First-principles data

rhombohedral germanium(II) telluride, V_Ge migration, ion charge: 2, path: the easiest that leads in all three directions by r2SCAN+rVV10 on a learned potential's paths => 3D migration barrier 1.52 eV